{"compound": "Sc3AlO", "space_group": "Pm-3m, #221", "system": "Ga_Al center, 1/8 substitution", "method": "HSE06 hybrid DFT", "N(E) within ~0.4 eV of EF [states/eV per atom]": 0.550}
{"compound": "CaSn2S5", "space_group": "P-1, #2", "method": "OFR2", "calculated minimum vertical band gap [eV]": 1.020}